* the gas-phase dissociative electron attachment e⁻ + RuI2(CO)2 → RuI2(CO)⁻ + CO: ωB97M-V//ωB97X-D3(BJ) (remark: not checked against measurements) thermochemical onset at 0 K -1.75 eV
* BO + H⁻ channel of DEA to gaseous B(O)H: PBE0-D3(BJ)//ωB97X-D3(BJ) (remark: not checked against measurements) thermochemical onset at 0 K 4.04 eV
* the gas-phase dissociative electron attachment e⁻ + CuCl(PH3) → Cu(PH3)⁻ (as loosely held pieces) + Cl: PBE0-D3(BJ)//ωB97X-D3(BJ) (remark: not checked against measurements) thermochemical onset at 0 K 4.09 eV
* the gas-phase ion-pair formation e⁻ + SiMe3(acac) → SiMe2(acac)⁺ + CH3⁻ + e⁻, acac: acetylacetonato: B2GP-PLYP-D3(BJ)//ωB97X-D3(BJ) (remark: not checked against measurements) thermochemical onset at 0 K 7.24 eV